Simulation summary

1. an O vacancy near the interface of amorphous HfO2 on monolayer WSe2, 5.0 Å into the amorphous HfO2 from interface 2, at a site bonded to 3 Hf: HSE06+D3(BJ) (remark: one site in one model; a metastable level; this method missed its lab check; includes rebonding) vertical level above valence band of monolayer WSe2 (charge 0 to +1) 0.62 eV, Franck-Condon relaxation energy in charge state +1 after the vertical transition from 0 1.11 eV, ΔQ (+1/0) 8.3 amu^½ Å